Computed values

Calculations on Cd on Ga's site next to Cd on Ga's site in wurtzite GaN (P63mc) (charge -1, spin 1/2, about Cs symmetry, nucleus: Ga with 4 N at 1.89 to 1.95 Å, 1.89 Å from the atom with the most spin, mean of 2 alike) with PBEsol on HSE06 geometries (remark: the isotropic part lacks core polarization) yield a ⁶⁹Ga isotropic hyperfine coupling of -52.5 MHz and a dipolar hyperfine coupling T(⁶⁹Ga) (A∥ = A_iso + 2T) of -1.69 MHz.